| formula | space group | system | method | max. displacement of host atoms [Å] |
|---|---|---|---|---|
| ZrNbMoN3 | P-3m1 | neutral H interstitial, 48-atom cell | r²SCAN | 0.040 |
| MgY4Ag5 | P4/mmm | neutral Ag interstitial, 40-atom cell | r²SCAN | 1.116 |